Calculated properties

Q: What does r2SCAN give for Mn3Ni9Ga3Al in P4/mmm, no. 123?
A: The theoretical density is 8.20 g/cm³, the energy relative to competing phases is 16 meV atom⁻¹, the cohesion energy is 4.36 eV/atom and the density of states at the Fermi level is 0.38 per eV per atom.

Q: What does r2SCANh give for Hf7Zr(CN2)4N8 in P3m1, no. 156?
A: The calculated band gap is 3.40 eV.